Calculated properties

MgGeO2 in Cm / r²SCAN+rVV10 / mean distance from the Mg site to its 4 nearest neighbours 2.006 Å